First-principles data

| crystal | case | method | remark | result |
|---|---|---|---|---|
| isolated neutral Sn–Pb diatomic system | lowest state found, head-on (180° c.m. scattering), c.m. energies | scalar-relativistic ωB97M-V | not checked against measurements | distance of closest approach r_0 at E = 300 eV 1.039 Å; distance of closest approach r_0 at E = 1000 eV 0.778 Å; distance of closest approach r_0 at E = 3000 eV 0.571 Å |
| isolated neutral Si–Os diatomic system | lowest state found, head-on (180° c.m. scattering), c.m. energies | scalar-relativistic r²SCAN | not checked against measurements | distance of closest approach r_0 at E = 300 eV 0.800 Å; distance of closest approach r_0 at E = 1000 eV 0.567 Å; distance of closest approach r_0 at E = 3000 eV 0.3977 Å |
| isolated neutral Nb–Pt diatomic system | lowest state found, head-on (180° c.m. scattering), c.m. energies | scalar-relativistic LDA | not checked against measurements | distance of closest approach r_0 at E = 300 eV 0.954 Å; distance of closest approach r_0 at E = 1000 eV 0.723 Å; distance of closest approach r_0 at E = 3000 eV 0.529 Å |
| isolated neutral Ca–Pd diatomic system | lowest state found, head-on (180° c.m. scattering), c.m. energies | scalar-relativistic r²SCAN | not checked against measurements | distance of closest approach r_0 at E = 1000 eV 0.586 Å; distance of closest approach r_0 at E = 3000 eV 0.4004 Å |
| isolated neutral Mn–Nb diatomic system | lowest state found, head-on (180° c.m. scattering), c.m. energies | scalar-relativistic Hartree-Fock | not checked against measurements | distance of closest approach r_0 at E = 10 eV 1.575 Å; distance of closest approach r_0 at E = 30 eV 1.269 Å; distance of closest approach r_0 at E = 100 eV 1.004 Å; distance of closest approach r_0 at E = 300 eV 0.798 Å; distance of closest approach r_0 at E = 1000 eV 0.591 Å; distance of closest approach r_0 at E = 3000 eV 0.4094 Å |
| isolated neutral Ni–Ag diatomic system | lowest state found, head-on (180° c.m. scattering), c.m. energies | scalar-relativistic CCSD(T) | not checked against measurements | distance of closest approach r_0 at E = 1 eV 1.864 Å; distance of closest approach r_0 at E = 3 eV 1.752 Å; distance of closest approach r_0 at E = 10 eV 1.557 Å; distance of closest approach r_0 at E = 100 eV 1.071 Å |
| an isolated pair of neutral S and Se atoms | lowest electronic state found, head-on collision, by centre-of-mass energy | scalar-relativistic PBE0 | not checked against measurements | distance of closest approach r_0 at E = 1 eV 1.601 Å; distance of closest approach r_0 at E = 3 eV 1.548 Å; distance of closest approach r_0 at E = 10 eV 1.428 Å; distance of closest approach r_0 at E = 30 eV 1.249 Å; distance of closest approach r_0 at E = 100 eV 0.990 Å; distance of closest approach r_0 at E = 300 eV 0.734 Å |
| isolated neutral Si–Mn diatomic system | lowest state found, head-on (180° c.m. scattering), c.m. energies | scalar-relativistic CCSD(T) | not checked against measurements; less sure, as one determinant describes the pair poorly | distance of closest approach r_0 at E = 30 eV 1.156 Å |
| isolated neutral P–Lu diatomic system | lowest state found, head-on (180° c.m. scattering), c.m. energies | scalar-relativistic ωB97M-V | not checked against measurements | distance of closest approach r_0 at E = 1 eV 1.811 Å; distance of closest approach r_0 at E = 3 eV 1.726 Å; distance of closest approach r_0 at E = 10 eV 1.546 Å; distance of closest approach r_0 at E = 30 eV 1.306 Å; distance of closest approach r_0 at E = 100 eV 1.040 Å; distance of closest approach r_0 at E = 300 eV 0.798 Å |
| isolated neutral Si–Ba diatomic system | lowest state found, head-on (180° c.m. scattering), c.m. energies | scalar-relativistic PBE0 | not checked against measurements | distance of closest approach r_0 at E = 1 eV 2.045 Å; distance of closest approach r_0 at E = 3 eV 1.907 Å; distance of closest approach r_0 at E = 10 eV 1.680 Å; distance of closest approach r_0 at E = 30 eV 1.428 Å; distance of closest approach r_0 at E = 100 eV 1.118 Å; distance of closest approach r_0 at E = 300 eV 0.816 Å |
| isolated neutral Be–La diatomic system | lowest state found, head-on (180° c.m. scattering), c.m. energies | scalar-relativistic r²SCAN | not checked against measurements | distance of closest approach r_0 at E = 300 eV 0.597 Å; distance of closest approach r_0 at E = 1000 eV 0.3834 Å; distance of closest approach r_0 at E = 3000 eV 0.2389 Å |
| isolated neutral Hf–Ta diatomic system | lowest state found, head-on (180° c.m. scattering), c.m. energies | scalar-relativistic Hartree-Fock | not checked against measurements; lacks spin-orbit coupling, which matters here | distance of closest approach r_0 at E = 1 eV 2.175 Å; distance of closest approach r_0 at E = 3 eV 1.940 Å; distance of closest approach r_0 at E = 10 eV 1.696 Å; distance of closest approach r_0 at E = 30 eV 1.464 Å; distance of closest approach r_0 at E = 100 eV 1.201 Å |
| isolated neutral Al–Ru diatomic system | lowest state found, head-on (180° c.m. scattering), c.m. energies | scalar-relativistic r²SCAN | not checked against measurements | distance of closest approach r_0 at E = 1 eV 1.701 Å; distance of closest approach r_0 at E = 3 eV 1.619 Å; distance of closest approach r_0 at E = 10 eV 1.452 Å; distance of closest approach r_0 at E = 30 eV 1.243 Å; distance of closest approach r_0 at E = 100 eV 0.988 Å; distance of closest approach r_0 at E = 300 eV 0.748 Å |
| isolated neutral Be–Rb diatomic system | lowest state found, head-on (180° c.m. scattering), c.m. energies | scalar-relativistic PBE0 | not checked against measurements | distance of closest approach r_0 at E = 1000 eV 0.3394 Å; distance of closest approach r_0 at E = 3000 eV 0.1983 Å |
| an isolated pair of neutral Ag and Cd atoms | lowest electronic state found, head-on collision, by centre-of-mass energy | scalar-relativistic Hartree-Fock | not checked against measurements | distance of closest approach r_0 at E = 1000 eV 0.710 Å; distance of closest approach r_0 at E = 3000 eV 0.513 Å |
| isolated neutral Ne–Cl diatomic system | lowest state found, head-on (180° c.m. scattering), c.m. energies | scalar-relativistic PBE0 | not checked against measurements | distance of closest approach r_0 at E = 1000 eV 0.3669 Å; distance of closest approach r_0 at E = 3000 eV 0.225 Å |
| isolated neutral K–Ba diatomic system | lowest state found, head-on (180° c.m. scattering), c.m. energies | scalar-relativistic CCSD(T) | not checked against measurements | distance of closest approach r_0 at E = 1 eV 3.069 Å; distance of closest approach r_0 at E = 3 eV 2.434 Å; distance of closest approach r_0 at E = 10 eV 1.952 Å; distance of closest approach r_0 at E = 30 eV 1.569 Å; distance of closest approach r_0 at E = 100 eV 1.188 Å; distance of closest approach r_0 at E = 300 eV 0.882 Å |
| isolated neutral Ar–Fe diatomic system | lowest state found, head-on (180° c.m. scattering), c.m. energies | scalar-relativistic LDA | not checked against measurements | distance of closest approach r_0 at E = 1000 eV 0.4822 Å; distance of closest approach r_0 at E = 3000 eV 0.3236 Å |
| an isolated pair of neutral Ca and Lu atoms | lowest electronic state found, head-on collision, by centre-of-mass energy | scalar-relativistic ωB97M-V | not checked against measurements | distance of closest approach r_0 at E = 1 eV 2.538 Å; distance of closest approach r_0 at E = 3 eV 2.135 Å; distance of closest approach r_0 at E = 10 eV 1.722 Å; distance of closest approach r_0 at E = 30 eV 1.399 Å; distance of closest approach r_0 at E = 100 eV 1.081 Å; distance of closest approach r_0 at E = 300 eV 0.835 Å |
| an isolated pair of neutral Mn and Se atoms | lowest electronic state found, head-on collision, by centre-of-mass energy | scalar-relativistic PBE0 | not checked against measurements | distance of closest approach r_0 at E = 1000 eV 0.552 Å; distance of closest approach r_0 at E = 3000 eV 0.3868 Å |
| an isolated pair of neutral Nb and Ag atoms | lowest electronic state found, head-on collision, by centre-of-mass energy | scalar-relativistic LDA | not checked against measurements | distance of closest approach r_0 at E = 1000 eV 0.688 Å; distance of closest approach r_0 at E = 3000 eV 0.487 Å |
| isolated neutral Sr–Bi diatomic system | lowest state found, head-on (180° c.m. scattering), c.m. energies | scalar-relativistic PBE0 | not checked against measurements | distance of closest approach r_0 at E = 300 eV 0.997 Å; distance of closest approach r_0 at E = 1000 eV 0.738 Å; distance of closest approach r_0 at E = 3000 eV 0.534 Å |
| isolated neutral C–Te diatomic system | lowest state found, head-on (180° c.m. scattering), c.m. energies | scalar-relativistic ωB97M-V | not checked against measurements | distance of closest approach r_0 at E = 1 eV 1.468 Å; distance of closest approach r_0 at E = 3 eV 1.422 Å; distance of closest approach r_0 at E = 10 eV 1.310 Å; distance of closest approach r_0 at E = 30 eV 1.140 Å; distance of closest approach r_0 at E = 100 eV 0.885 Å; distance of closest approach r_0 at E = 300 eV 0.649 Å |
| isolated neutral Mo–Cd diatomic system | lowest state found, head-on (180° c.m. scattering), c.m. energies | scalar-relativistic r²SCAN | not checked against measurements | distance of closest approach r_0 at E = 1 eV 2.286 Å; distance of closest approach r_0 at E = 3 eV 2.082 Å; distance of closest approach r_0 at E = 10 eV 1.796 Å; distance of closest approach r_0 at E = 30 eV 1.502 Å; distance of closest approach r_0 at E = 100 eV 1.186 Å; distance of closest approach r_0 at E = 300 eV 0.931 Å |
| an isolated pair of neutral Te and Os atoms | lowest electronic state found, head-on collision, by centre-of-mass energy | scalar-relativistic ωB97M-V | not checked against measurements | distance of closest approach r_0 at E = 300 eV 1.010 Å; distance of closest approach r_0 at E = 1000 eV 0.756 Å; distance of closest approach r_0 at E = 3000 eV 0.557 Å |
| an isolated pair of neutral N and Cl atoms | lowest electronic state found, head-on collision, by centre-of-mass energy | scalar-relativistic LDA | not checked against measurements | distance of closest approach r_0 at E = 1 eV 1.197 Å; distance of closest approach r_0 at E = 3 eV 1.154 Å; distance of closest approach r_0 at E = 10 eV 1.058 Å; distance of closest approach r_0 at E = 30 eV 0.921 Å; distance of closest approach r_0 at E = 100 eV 0.731 Å; distance of closest approach r_0 at E = 300 eV 0.516 Å |
| an isolated pair of neutral Sr and Ru atoms | lowest electronic state found, head-on collision, by centre-of-mass energy | scalar-relativistic ωB97M-V | not checked against measurements | distance of closest approach r_0 at E = 1 eV 1.879 Å; distance of closest approach r_0 at E = 3 eV 1.751 Å; distance of closest approach r_0 at E = 10 eV 1.573 Å; distance of closest approach r_0 at E = 30 eV 1.373 Å; distance of closest approach r_0 at E = 100 eV 1.128 Å; distance of closest approach r_0 at E = 300 eV 0.905 Å |
| isolated neutral O–Fe diatomic system | lowest state found, head-on (180° c.m. scattering), c.m. energies | scalar-relativistic CCSD(T) | not checked against measurements | distance of closest approach r_0 at E = 1000 eV 0.3757 Å; distance of closest approach r_0 at E = 3000 eV 0.2335 Å |
| isolated neutral Li–Ir diatomic system | lowest state found, head-on (180° c.m. scattering), c.m. energies | scalar-relativistic Hartree-Fock | not checked against measurements; lacks spin-orbit coupling, which matters here | distance of closest approach r_0 at E = 1 eV 1.787 Å; distance of closest approach r_0 at E = 3 eV 1.564 Å; distance of closest approach r_0 at E = 10 eV 1.253 Å; distance of closest approach r_0 at E = 30 eV 0.992 Å; distance of closest approach r_0 at E = 100 eV 0.742 Å |
| an isolated pair of neutral C and Fe atoms | lowest electronic state found, head-on collision, by centre-of-mass energy | scalar-relativistic LDA | not checked against measurements | distance of closest approach r_0 at E = 1 eV 1.121 Å; distance of closest approach r_0 at E = 3 eV 1.085 Å; distance of closest approach r_0 at E = 10 eV 0.997 Å; distance of closest approach r_0 at E = 30 eV 0.860 Å; distance of closest approach r_0 at E = 100 eV 0.684 Å; distance of closest approach r_0 at E = 300 eV 0.517 Å |
| isolated neutral P–S diatomic system | lowest state found, head-on (180° c.m. scattering), c.m. energies | scalar-relativistic LDA | not checked against measurements | distance of closest approach r_0 at E = 1000 eV 0.422 Å; distance of closest approach r_0 at E = 3000 eV 0.2568 Å |
| an isolated pair of neutral Si and Co atoms | lowest electronic state found, head-on collision, by centre-of-mass energy | scalar-relativistic ωB97M-V | not checked against measurements | distance of closest approach r_0 at E = 1 eV 1.598 Å; distance of closest approach r_0 at E = 3 eV 1.510 Å; distance of closest approach r_0 at E = 10 eV 1.332 Å; distance of closest approach r_0 at E = 30 eV 1.115 Å; distance of closest approach r_0 at E = 100 eV 0.878 Å; distance of closest approach r_0 at E = 300 eV 0.672 Å |